Simulation summary

RaPt₂ (space group Fd-3m, #227) | DFT (r2SCAN) | volume per atom 22.3 Å³/atom
NaAu3Zn2 (space group P6/mmm) | DFT (PBE) | volume per atom 19.9 Å³/atom